First-principles data

Compound, Symmetry, System, Functional, Formation energy [eV/atom], observed
tetragonal Ag2Al2Dy, No. 129, -, DFT-r2SCAN, -0.34, -
cubic RhScTe, No. 216, -, r²SCAN+rVV10, -1.20, -
hexagonal IrN3Sr3, No. 176, -, DFT-r2SCAN, -0.66, -
tetragonal Ba3HfNb4O15, No. 100, -, r²SCAN+rVV10, -3.27, -
tetragonal AlMn2, No. 139, treated as non-magnetic, DFT-r2SCAN, 0.02, -
monoclinic CdNaO2Rb, No. 12, -, DFT-r2SCAN, -1.29, -
cubic MnPd7, No. 225, -, DFT-r2SCAN, -0.20, -
orthorhombic O4TiV, No. 20, -, r²SCANh, -3.01, -
Th2S3-type titanium(III) oxide, No. 62, -, DFT-r2SCAN, -3.18, "Ti2O3 (β, R-3c): formation enthalpy = -3.1526 eV/atom (298 K)"
rhombohedral Bi8Se3, No. 166, -, r²SCAN+rVV10, -0.19, -
rhombohedral thallium bismuth sulfide, No. 166, -, DFT-r2SCAN, -0.49, -
orthorhombic Ca3Pd4Si4, No. 71, -, DFT-r2SCAN, -0.73, -